Crystal  Space group  Functional  Result
B2 Cs2 O6 Zr1  R-3m  r2SCAN+rVV10  hole effective mass in the ab plane 1.3 m₀
aluminum oxybromide (AlOBr)  Pca21  r2SCAN+rVV10  hole effective mass along the a axis 0.87 m₀; hole effective mass along [001] 1.3 m₀; m_h* along b 9.9 m₀
Ag1 F8 Li2 Rh1  Cmmm  r2SCAN  hole effective mass along [001] 2.3 m₀; hole effective mass along the a axis 2.6 m₀
Sm2As4O9  P-1  r2SCAN  hole eff. mass (9° from ab-plane normal) 0.95 m₀; hole mass m_h at 10° off the b-axis 4.4 m₀; m_h* (20° from a*) 5.8 m₀